Calculated properties

MACE-MPA-0 (machine-learned potential) run on MgCu2SiSe4 (space group Pmn21), +1.2% uniaxial strain along [010] finished: strain-induced change in total energy = 0.522 meV per atom, applied uniaxial stress (σ > 0 for tension) = 0.623 GPa